Simulation summary

1. gas-phase reaction Ga(dmap)3 → Ga(dmap)2 + dmap, dmap: 1-dimethylamino-2-propoxo: PBE0-D3(BJ) Ga-O distance to the leaving ligand in the reactant 1.813 Å, Ga-N distance to the leaving ligand in the reactant 3.732 Å, total Wiberg-Mayer bond order to the leaving ligand 0.71, relaxed force constant of the bond that breaks 291 N/m, Bader charge on the leaving ligand in the reactant -0.70 e, electronic dissociation energy to unrelaxed fragments 423 kJ/mol
2. gas-phase dissociative ionization e⁻ + Si(NMe2)2(NEtMe) → Si(NMe2)(NEtMe)⁺ + NMe2 + 2 e⁻: B2GP-PLYP-D3(BJ)//ωB97X-D3(BJ) (remark: not checked against measurements) thermochemical threshold energy at 0 K 9.30 eV
3. a-Ga-Zn-O (cation ratio Ga:Zn = 1:5), Zn atom (bonded to 4 O; 3.36 Å from the defect) at interstitial H (charge -1; as H on metal; nearest metals Zn at 1.6 Å, Zn at 1.8 Å, Zn at 1.9 Å, Zn at 3.3 Å and Zn at 3.4 Å): LAK on r²SCAN geometries (remark: such values missed their lab check; a learned potential made the glass; usually not the lowest form at this charge) quadrupole coupling C_Q of ⁶⁷Zn -7.6 MHz
4. wurtzite aluminum nitride (space group P63mc, no. 186), O-on-N substitution paired with a B-on-Al substitution, charge state +1, Cs symmetry: HSE06 at r²SCAN's lattice mean distance from B to 3 N neighbours (for the defect's B) 1.529 Å, mean distance from O to 3 Al neighbours (for the defect's O) 1.836 Å
5. bare Si0.5Ge0.5(100) in the p(2×2) buckled-dimer reconstruction, I atom (in H2ISi; bonded to Si, and to Si of the surface) of reacted SiH2I2 (split into H2ISi (on Ge and Si) and I (on Si)), 0.82 nm⁻² coverage: HSE06 ΔSCF on r²SCAN+rVV10 geometries (remark: not checked against measurements; one random arrangement of the alloy; other products may be lower) core-level I 3d5/2 binding-energy shift (relative to I bonded to Si in gaseous SiH2I2) -0.98 eV
6. diamond-cubic Ge (space group Fd-3m), As on Ge's site next to interstitial H, at the measured lattice, charge 0, atom: As with 4 Ge at 2.47 to 3.05 Å, part of the defect: HSE06 ΔSCF on r²SCAN geometries (remark: such values missed their lab check; one k-point can split like atoms by about 0.3 eV) core-level As 3d binding-energy shift (relative to As on Ge's site at charge +1) -0.88 eV
7. bixbyite indium oxide, O vacancy paired with a C-on-O substitution, charge +1, spin 1/2, about C1 symmetry, nucleus: In with 4 O at 2.06 to 2.30 Å and 1 C at 2.12 Å, 2.12 Å from the atom with the most spin: HSE06 (remark: this charge is never the stable one; the isotropic part lacks core polarization) isotropic ¹¹⁵In hyperfine coupling a -285 MHz, axial ¹¹⁵In hyperfine coupling b (A∥ = a + 2b) 4.39 MHz
8. single N-for-O substitution in amorphous-phase InGaZnO4, charge +1, as N bonded to an O, with O bonded to Ga at 1.98 Å, In at 2.07 Å, In at 2.37 Å, and N bonded to Zn at 2.08 Å, In at 2.12 Å, In at 2.17 Å, In at 2.61 Å: r²SCAN (remark: a learned potential made the glass; the holes would rather be in the valence band) O-N bond length 1.621 Å, highest harmonic wavenumber of the defect's atoms, with the host held 668 cm-1, Bader charge of that O -0.94 e, Bader charge of that N -0.92 e
9. Pd3Be (space group Cmcm, no. 63), relaxed using the r2SCAN functional, a the shortest axis and b the longest: r²SCAN product ρλ of resistivity and mean free path (constant mean free path, along a) 9.55 ×10⁻¹⁶ Ω m², product ρλ of resistivity and mean free path (constant mean free path, along b) 12.6 ×10⁻¹⁶ Ω m², product ρλ of resistivity and mean free path (constant mean free path, along c) 14.9 ×10⁻¹⁶ Ω m², product ρλ of resistivity and mean free path (constant mean free path, from the conductivity's mean over directions) 11.9 ×10⁻¹⁶ Ω m²
10. iridium (space group Fm-3m, no. 225), substitutional-interstitial Cu-C pair (Cu on the Ir site), supercell with 108 lattice sites: r²SCAN (remark: not checked against measurements) binding energy (of the most stable configuration found, positive if they attract) 0.429 eV
11. SiH3 adsorbed on (112)-oriented, Si-terminated tetragonal MoSi2 after prior adsorption of 19.4 Mo atoms/nm², periodic surface cell of 1.24 square nanometres: RPBE//rev-vdW-DF2 (remark: the same calculation in rev-vdW-DF2 missed its lab check on clean surfaces; the surface itself rearranges; an adsorbed state may be short-lived) formation energy (against SiH4(g) and H2(g)) -1.92 eV, change in adsorption energy from the clean surface (positive if weaker) -1.41 eV
12. Cl2-induced oxidation in water of the Si–Ge linkage in a Si(GeH3)(OH)2–GeH3 cluster representing SiGe, extra explicit H2O: 3, etchant: 1 mol/L, mechanism: one-step oxidation: PBE0-D3(BJ)/SMD//B3LYP-D4 (remark: this method missed its lab check) Gibbs energy of the reactant complex relative to the separated reactants (25 °C) 14.0 kJ/mol, Gibbs energy of the transition state relative to the separated reactants (Si-Cl forms, Ge-Cl forms, Si-Ge breaks and Cl-Cl breaks, 25 °C) 54.2 kJ/mol, Gibbs energy of the product complex relative to the separated reactants (25 °C) -351.4 kJ/mol
13. hydroxylated α-cristobalite SiO2(101) (single silanols, 4.9 OH/nm²), band of the scissor of CH2 bonded to two C (mixed with the antisymmetric deformation of CH3 bonded to C; one mode per cell) at the reacting site after the step O-H* + Si(nPr)Cl3 → O-Si(nPr)Cl2* + HCl, slab model with a cell area of 1.6 nm²: PBEsol (remark: not checked against measurements; the product may have lower forms) infrared intensity (per cell, field normal to the surface) 0.0 km/mol
14. bare Si(100), with buckled dimers (p(2×2)), surface Si atom (bonded to 3 Si, and to S of the adsorbate; 0.5 Å below the adsorbate-free surface's top heavy atom; one of 2 alike) beside adsorbed atomic S, coverage 0.85 per nm²: r²SCAN on r²SCAN+rVV10 geometries Bader charge of Si (ground state) 0.35 e, Bader charge of Si (with the core hole, counting its charge) -0.80 e, range of the initial-state Si 2p3/2 shifts over the like atoms (highest less lowest) 0.22 eV
15. Ru2Al3 (space group I4/mmm, no. 139): r²SCAN (remark: not checked against measurements) electron-phonon coupling constant λ 0.165, transport electron-phonon coupling constant λ_tr (along a) 0.156, transport electron-phonon coupling constant λ_tr (along c) 0.187, logarithmic average phonon energy ω_log 24.6 meV
16. tetragonal (P42/nmc) Hf0.5Zr0.5O2 with Lu on 12.5% of the cation sites and Nb on 12.5% of the cation sites, stress-free, one quasi-random Hf12Zr12Lu4Nb4O64 cell: PBEsol (remark: not checked against measurements) mean optical permittivity 5.43
17. gas-phase dissociation Zr(NMe2)2(OH)2 → Zr(NMe2)(OH)2 + NMe2: ωB97M-V//ωB97X-D3(BJ) (remark: not checked against measurements) bond dissociation energy at 0 K 3.66 eV
18. S substituting for Si at the coincidence interface of tetragonal MoSi2(110) with Si-terminated 3C-SiC(111), A = 0.71 nm² per solute, coincidence lattice of 4:9 surface meshes, azimuthal rotation 0.1°, SiC strained by -2% and -2.3%: PBEsol (remark: the same calculation in r2SCAN missed its lab check; an idealized interface, with no sites tried inside the SiC; includes a transfer of charge that parted faces wouldn't have) Rice-Wang change in the work of separation per solute atom (negative if embrittling) (solute on the SiC fracture surface) -1.14 eV
19. hydroxylated m-HfO2 (-111) surface, terminal OH density 2.3 nm⁻² and bridging OH density 2.3 nm⁻², following replacement of 4.6 OH nm⁻² by F, reaction OH(surface) + HF(g) → F(surface) + H2O(g), in-plane supercell area: 1.31 nm2: HSE06//r²SCAN+rVV10 (remark: not checked against measurements) mean reaction energy (from zero up to this coverage) -0.43 eV, mean reaction energy (from 3.1 per nm² up to this coverage) -0.30 eV
20. protolytic equilibrium [Pt(OH)2(H2O)2] ⇌ [Pt(OH)3(H2O)]⁻ + H⁺ in aqueous medium: r²SCAN-D4/SMD//B3LYP-D4 with 12 explicit outer waters (remark: the same calculation in ωB97M-V/SMD missed its lab check; the method's mean absolute error on like measurements is 2.6 log units) pKa at 25 °C 5.9
21. the gas-phase dissociative electron attachment e⁻ + ZrH2Cl2 → ZrH2Cl + Cl⁻: r²SCAN-D4//ωB97X-D3(BJ) (remark: not checked against measurements; a structure keeps a stray imaginary mode) thermochemical threshold energy at 0 K 1.67 eV
22. M-phase (P21/c) Hf0.5Zr0.5O2 (100) film with 6 layers of metal ions and vacuum on both sides, alternating planes of hafnium and zirconium, uptake of 3 H2O per 27 Å² cell on each face: r²SCAN on r²SCAN+rVV10 geometries (remark: not checked against measurements; some molecules are loosely bound and turn easily; sensitive to the arrangement of H) magnitude of the difference between its faces' vacuum levels 0.02 eV
23. the reaction CH3CHCHC* → CH2CHCHC* + H* on Al/Rh-terminated RhAl(110): rev-vdW-DF2 (remark: this method missed its lab check; the barrier may be far too high, as the path may not begin at the reactant's lowest pose) activation barrier from the adsorbed reactant 0.84 eV
24. bare Ru(0001) against SiOCH (modelled by methylated amorphous SiO2 with 2.8 Si-CH3 and 1.4 OH per nm²), initial uptake of bis(ethylcyclopentadienyl)ruthenium after the inhibitor butylamine (100 Pa; a layer with a one-molecule gap in each cell wherever it stays), P_prec = 10 Pa: transition-state theory on rev-vdW-DF2//r²SCAN+rVV10 (no better than guessing on published processes) (remark: this method missed its lab check on sticking probabilities; first steps on ideal surfaces, not a film's selectivity; one patch of a glass that a learned potential made; the slab may have a lower form; this approach missed its lab check on selectivity; uptake on Ru(0001) may be too high; uptake on SiOCH may be too high) log10 of the uptake rate on Ru(0001) over that on SiOCH (250 °C) 17.8, log10 of the uptake rate on Ru(0001) over that on SiOCH (350 °C) 15.0